Computed values

Formula; Space group; Case; observed; Functional; Remark; Result
YTi2Mn3; P4/mmm; on the lattice of YTi2Ru3; -; DFT-PBEsol; doubtful; lowest optical phonon at the zone centre (negative if imaginary) 77.93 cm⁻¹
SnHg2Pb4Te7; R3m; -; -; AM05; doubtful: it includes the strain energy of another functional's geometry; energy of formation -0.25 eV/atom
Ag2Pb2S3; C2/m; on the lattice of Na2Pb2S3; -; PET-OMAD-S (machine-learned potential); without LO-TO splitting; top optical phonon 246 cm-1
Rb2AuF; R-3m; -; -; DFT (LDA); -; mean electron mass 0.39 m_e
HfSe2; R-3m; (0001)-plane biaxial strain: +3%, cell clamped out of plane; unstrained HfSe2 (P-3m1): band gap = 1.1 eV; HSE06+D3; doubtful: two programs disagree under rev-vdW-DF2; calculated band gap 1.48 eV
RuZn2; P4/mmm; -; -; DFT-PBEsol; -; "shear modulus (Hill average) 46.63 GPa; Young's modulus (Hill average) 124.5 GPa; elastic constant C11 231.3 GPa; elastic constant C12 9.46 GPa; elastic constant C13 115.5 GPa; elastic constant C33 245.5 GPa"
Zn3SSe2; I-4m2; -; -; r2SCAN0; -; calculated band gap 3.63 eV
AgNCO; R-3; at 4 GPa; -; vdW-DF; -; calculated smallest direct gap 3.156 eV
ZnSr3RbPAs2; Pmm2; -; -; DFT-PBEsol; -; energy of formation -0.62 eV/atom
BiY2SbO8; Cmmm; -; -; DFT-r2SCAN; -; volume 13.9 Å³/atom
SnZrSSe3; Cm; -; -; r2SCAN0+SOC; -; calculated band gap 1.99 eV
SnGeSi4; P3m1; at p = 4 GPa; -; DFT-r2SCAN; -; calculated smallest direct gap 0.638 eV
Gd2Cu2GeSn; P-6m2; -; -; DFT-r2SCAN; -; volume 21.0 Å³/atom
InLaSiGe; P3m1; -; -; DFT-HSE06; -; bulk modulus 66 GPa
Ga3In2BP6; Pmm2; -; -; DFT-r2SCAN; -; "lowest optical phonon at the zone centre (negative if imaginary) 52.25 cm⁻¹; mean lattice thermal conductivity at 300 K 15.06 W/(m K); mean lattice thermal conductivity at 300 K with a single isotope of each element 15.36 W/(m K)"
Pd2Co5Mn; I4/mmm; -; -; r2SCAN+rVV10; -; calculated band gap 0.00 eV
CaCd2Sb2; P-3m1; at 8 GPa; -; DFT-PBEsol; -; lowest optical phonon at the zone centre (negative if imaginary) 58.51 cm⁻¹
ZnAl2B6; P6/mmm; -; -; PET-OMat-S (machine-learned potential); -; "elastic constant C44 8.75 GPa; Poisson's ratio (Hill average) 0.307"
TlScLi2S2Se2; P1; -; -; DFT-PBEsol; -; "shear modulus (Hill average) 10.23 GPa; Young's modulus (Hill average) 27.87 GPa; highest zone-centre vibration of the computed cell 364.1 cm⁻¹; energy of mixing from LiTlSSe and LiScSSe in the Cc structure 8.202 meV/atom; Poisson's ratio (Hill average) 0.363; longitudinal speed of sound in a polycrystal 3.393 km/s"
Al2MnV; F-43m; uniaxial strain ∥ [110]: -2%; -; DFT (LDA); doubtful: the gap is so narrow that the bands may be crossed or inverted; calculated smallest direct gap 0.473 eV
BiSO3F; P2_1/m; -; -; DFT-HSE06; -; energy of formation -1.47 eV/atom
Zn3Hg2CdTe6; P3m1; -; -; r2SCANh; -; calculated smallest direct gap 0.888 eV
AuPtAg2Ba; I4mm; -; -; DFT-r2SCAN; -; resistivity times mean free path, ρλ (along c) 13.29 10⁻¹⁶ Ω m²
ZrTe2; R-3m; uniaxial strain ∥ [11-20]: -1.2%; -; vdW-DF3-opt2; -; "density of states within about 0.2 eV of the Fermi level 0.322 states/eV per atom; mean Fermi velocity 5.279 10⁵ m/s; energy relative to the unstrained cell 0.781 meV/atom; uniaxial stress, positive in tension -0.738 GPa"